Simulation summary

crystal, case, theory, remark, result
a-InGaZnO4, "Zn atom (bonded to 4 O; 3.55 Å from the defect) at an O vacancy (charge 0; the missing O was bonded to 3 In and 1 Zn; nearest metals Zn at 1.6 Å, In at 2.0 Å, In at 2.3 Å, In at 2.5 Å and Zn at 3.0 Å)", r2SCAN, not checked against measurements; a learned potential made the glass; with the core hole its sign may differ, initial-state Zn 1s binding-energy shift (relative to its element's mean in the defect-free film) 0.47 eV; initial-state Zn 1s binding-energy shift (relative to the same atom without the defect) -0.02 eV
"amorphous mixed oxide of indium, gallium and zinc in the atomic proportions 3:1:1", "Zn atom (bonded to 4 O; 2.98 Å from the defect) at interstitial H (charge -1; as H on metal; nearest metals In at 1.9 Å, In at 1.9 Å, Ga at 2.7 Å, Zn at 3.0 Å and Zn at 3.0 Å)", r2SCAN, "not checked against measurements; a learned potential made the glass; usually not the lowest form at this charge; includes a lasting rearrangement of the glass; without the cell's charged background, about 0.2 eV higher per unit of positive charge; with the core hole its sign may differ", initial-state Zn 1s binding-energy shift (relative to its element's mean in the defect-free film) -0.15 eV; initial-state Zn 1s binding-energy shift (relative to the same atom without the defect) -0.01 eV
a-GaZnO (Ga:Zn = 1:5), "Zn atom (bonded to 4 O; 3.69 Å from the defect) at interstitial H (charge -1; as a hydroxyl; nearest metals Zn at 2.5 Å, Zn at 2.6 Å, Zn at 2.7 Å, Zn at 3.0 Å and Zn at 3.0 Å)", r2SCAN, "not checked against measurements; a learned potential made the glass; it may ionize in a larger cell; metals trap two of the electrons, and in HSE06 such forms are almost never as stable as charge +1; without the cell's charged background, about 0.2 eV higher per unit of positive charge; with the core hole its sign may differ", initial-state Zn 1s binding-energy shift (relative to its element's mean in the defect-free film) 0.01 eV; initial-state Zn 1s binding-energy shift (relative to the same atom without the defect) 0.03 eV
"amorphous mixed oxide of indium, gallium and zinc in the atomic proportions 1:1:2", "Zn atom (bonded to 4 O; to 5 O without the defect; 2.42 Å from the defect) at an O vacancy (charge +2; the missing O was bonded to 1 In, 1 Ga and 2 Zn; nearest metals Zn at 2.4 Å, In at 2.5 Å, Zn at 2.7 Å, Zn at 2.9 Å and Ga at 3.0 Å)", r2SCAN, "not checked against measurements; a learned potential made the glass; includes a lasting rearrangement of the glass; without the cell's charged background, about 0.2 eV higher per unit of positive charge; with the core hole its sign may differ", initial-state Zn 1s binding-energy shift (relative to its element's mean in the defect-free film) 0.45 eV; initial-state Zn 1s binding-energy shift (relative to the same atom without the defect) 0.64 eV
a-InZnO (In:Zn = 5:1), "Zn atom (neighbours O at 1.87, 1.95, 2.01 and 2.08 Å; nearest metal In at 2.97 Å), defect-free, quenched sample 2", r2SCAN, not checked against measurements; a learned potential made the glass, initial-state Zn 1s binding-energy shift (relative to its element's mean in the defect-free film) -0.34 eV
"amorphous mixed oxide of indium, gallium and zinc in the atomic proportions 2:1:2", "Zn atom (bonded to 3 O; to 4 O without the defect; 2.68 Å from the defect) at interstitial H (charge -1; as a hydroxyl; nearest metals Ga at 2.5 Å, Ga at 2.6 Å, Zn at 2.7 Å, Zn at 2.7 Å and Zn at 3.0 Å)", r2SCAN, "not checked against measurements; a learned potential made the glass; it may ionize in a larger cell; metals trap two of the electrons, and in HSE06 such forms are almost never as stable as charge +1; includes a lasting rearrangement of the glass; without the cell's charged background, about 0.2 eV higher per unit of positive charge; with the core hole its sign may differ", initial-state Zn 1s binding-energy shift (relative to its element's mean in the defect-free film) 0.43 eV; initial-state Zn 1s binding-energy shift (relative to the same atom without the defect) 0.88 eV
"amorphous mixed oxide of indium, gallium and zinc in the atomic proportions 4:2:3", "Zn atom (bonded to 5 O; 2.95 Å from the defect) at interstitial H (charge -1; as a hydroxyl; nearest metals In at 2.6 Å, In at 2.8 Å, Zn at 2.8 Å, In at 2.9 Å and Zn at 3.0 Å)", r2SCAN, "not checked against measurements; a learned potential made the glass; it may ionize in a larger cell; metals trap two of the electrons, and in HSE06 such forms are almost never as stable as charge +1; without the cell's charged background, about 0.2 eV higher per unit of positive charge; with the core hole its sign may differ", initial-state Zn 1s binding-energy shift (relative to its element's mean in the defect-free film) -0.15 eV; initial-state Zn 1s binding-energy shift (relative to the same atom without the defect) -0.05 eV
"amorphous mixed oxide of indium, gallium and zinc in the atomic proportions 3:1:2", "Zn atom (neighbours O at 2.00, 2.01 and 2.02 Å; H at 1.66 Å; nearest metal Ga at 3.06 Å; 1.66 Å from the defect) at an O vacancy holding one H (charge +1; as H on metal; the missing O was bonded to 3 In and 1 Zn; nearest metals Zn at 1.8 Å, In at 2.1 Å, In at 2.5 Å, In at 2.6 Å and Zn at 3.6 Å)", r2SCAN, "not checked against measurements; a learned potential made the glass; without the cell's charged background, about 0.2 eV higher per unit of positive charge; with the core hole its sign may differ", initial-state Zn 1s binding-energy shift (relative to its element's mean in the defect-free film) 0.48 eV; initial-state Zn 1s binding-energy shift (relative to the same atom without the defect) 0.65 eV
"amorphous mixed oxide of indium, gallium and zinc in the atomic proportions 2:2:1", "Zn atom (bonded to 4 O; 2.44 Å from the defect) at interstitial H (charge -1; as a hydroxyl; nearest metals Ga at 2.4 Å, Zn at 2.4 Å, Ga at 2.6 Å, In at 2.8 Å and Zn at 2.9 Å)", r2SCAN, "not checked against measurements; a learned potential made the glass; it may ionize in a larger cell; metals trap two of the electrons, and in HSE06 such forms are almost never as stable as charge +1; without the cell's charged background, about 0.2 eV higher per unit of positive charge; with the core hole its sign may differ", initial-state Zn 1s binding-energy shift (relative to its element's mean in the defect-free film) 0.34 eV; initial-state Zn 1s binding-energy shift (relative to the same atom without the defect) 0.45 eV
"amorphous mixed oxide of indium, gallium and zinc in the atomic proportions 1:2:1", "Zn atom (bonded to 5 O; 2.48 Å from the defect) at interstitial H (charge -1; as a hydroxyl; nearest metals Ga at 2.4 Å, Zn at 2.5 Å, Zn at 2.5 Å, In at 2.6 Å and Ga at 2.8 Å)", r2SCAN, "not checked against measurements; a learned potential made the glass; metals trap two of the electrons, and in HSE06 such forms are almost never as stable as charge +1; without the cell's charged background, about 0.2 eV higher per unit of positive charge; with the core hole its sign may differ", initial-state Zn 1s binding-energy shift (relative to its element's mean in the defect-free film) -0.13 eV; initial-state Zn 1s binding-energy shift (relative to the same atom without the defect) 0.01 eV
"amorphous mixed oxide of indium, gallium and zinc in the atomic proportions 1:3:6", "Zn atom (bonded to 4 O; 3.71 Å from the defect) at interstitial H (charge -1; as H on metal; nearest metals Ga at 1.6 Å, Zn at 2.1 Å, In at 2.7 Å, Zn at 3.2 Å and Ga at 3.3 Å)", r2SCAN, "not checked against measurements; a learned potential made the glass; usually not the lowest form at this charge; includes a lasting rearrangement of the glass; without the cell's charged background, about 0.2 eV higher per unit of positive charge; with the core hole its sign may differ", initial-state Zn 1s binding-energy shift (relative to its element's mean in the defect-free film) -0.23 eV; initial-state Zn 1s binding-energy shift (relative to the same atom without the defect) -0.03 eV
a-InZnO (In:Zn = 1:3), "Zn atom (bonded to 4 O; to 5 O without the defect; 2.07 Å from the defect) at an O vacancy (charge 0; the missing O was bonded to 1 In and 3 Zn; nearest metals Zn at 1.7 Å, In at 1.9 Å, Zn at 2.1 Å, Zn at 2.4 Å and Zn at 3.2 Å)", r2SCAN, not checked against measurements; a learned potential made the glass; it may ionize in a larger cell; with the core hole its sign may differ, initial-state Zn 1s binding-energy shift (relative to its element's mean in the defect-free film) 0.32 eV; initial-state Zn 1s binding-energy shift (relative to the same atom without the defect) 0.77 eV
amorphous In-Zn oxide (In:Zn = 1:2), "Zn atom (bonded to 4 O and 1 H; to 4 O without the defect; 1.84 Å from the defect) at interstitial H (charge -1; as H on metal; nearest metals Zn at 1.6 Å, Zn at 1.8 Å, Zn at 2.3 Å, Zn at 3.1 Å and In at 3.3 Å)", r2SCAN, "not checked against measurements; a learned potential made the glass; usually not the lowest form at this charge; includes a lasting rearrangement of the glass; without the cell's charged background, about 0.2 eV higher per unit of positive charge; with the core hole its sign may differ", initial-state Zn 1s binding-energy shift (relative to its element's mean in the defect-free film) -0.06 eV; initial-state Zn 1s binding-energy shift (relative to the same atom without the defect) 0.06 eV
a-GaZnO (Ga:Zn = 1:1), "Zn atom (bonded to 4 O; 3.76 Å from the defect) at interstitial H (charge +1; as a hydroxyl; nearest metals Zn at 2.3 Å, Zn at 2.4 Å, Zn at 2.5 Å, Zn at 2.8 Å and Zn at 3.2 Å)", r2SCAN, "not checked against measurements; a learned potential made the glass; without the cell's charged background, about 0.2 eV higher per unit of positive charge; with the core hole its sign may differ", initial-state Zn 1s binding-energy shift (relative to its element's mean in the defect-free film) -0.27 eV; initial-state Zn 1s binding-energy shift (relative to the same atom without the defect) 0.07 eV
amorphous In-Ga-Zn oxide (In:Ga:Zn = 1:3:2), "Zn atom (bonded to 4 O; 3.98 Å from the defect) at an O vacancy (charge 0; the missing O was bonded to 1 In, 1 Ga and 2 Zn; nearest metals Ga at 1.5 Å, Zn at 1.5 Å, Zn at 2.3 Å, In at 2.7 Å and Ga at 3.4 Å)", r2SCAN, not checked against measurements; a learned potential made the glass; with the core hole its sign may differ, initial-state Zn 1s binding-energy shift (relative to its element's mean in the defect-free film) -0.12 eV; initial-state Zn 1s binding-energy shift (relative to the same atom without the defect) 0.11 eV
a-GaZnO (Ga:Zn = 1:2), "Zn atom (bonded to 4 O; 2.93 Å from the defect) at an O vacancy (charge 0; the missing O was bonded to 2 Ga and 1 Zn; nearest metals Ga at 1.6 Å, Ga at 1.6 Å, Zn at 2.9 Å, Zn at 3.4 Å and Zn at 3.4 Å)", r2SCAN, not checked against measurements; a learned potential made the glass; includes a lasting rearrangement of the glass; with the core hole its sign may differ, initial-state Zn 1s binding-energy shift (relative to its element's mean in the defect-free film) 0.14 eV; initial-state Zn 1s binding-energy shift (relative to the same atom without the defect) 0.03 eV